Computed values

| Crystal | Space group | Theory | Remark | Alloy formation enthalpy from the R-3m parent compounds ThNF and ThNCl [meV/atom] |
|---|---|---|---|---|
| ClFN$_{2}$Th$_{2}$ | R3m, no. 160 | r2SCAN | doubtful: the cell and its end members may not have kept one structure | 18.57 |